slab model of the tetragonal HfO2 (101) surface (P42/nmc, free-standing, 6 cation layers), planes indexed in a 3.6 Å × 3.6 Å × 5.2 Å cell, no surface passivation, 2 substitutional In (Hf site, top cation layer) and 1 vacant O site per 45 Å² cell | one-shot HSE06 on r2SCAN+rVV10 orbitals and geometries (remark: not checked against measurements; includes the doped film's leaving its phase) | solution energy (taking up bixbyite In2O3 and giving off monoclinic HfO2) -0.672 eV per In